Calculated properties

| crystal | case | method | shortest Pb–O(hydroxo) bond distance [angstrom] | longest Pb–OH bond length [angstrom] |
|---|---|---|---|---|
| aqueous [Pb(OH)3]⁻ | distorted trigonal pyramidal, singlet | B3LYP-D4/C-PCM with no outer waters | 2.273 | 2.297 |